DFT results

DFT (r2SCAN) gives CsZr3CoAs2S2 (R-3m) a theoretical smallest valence-to-conduction band separation at the same k-point of 0.30 eV and a theoretical band gap in the presence of spin-orbit coupling of 0.23 eV.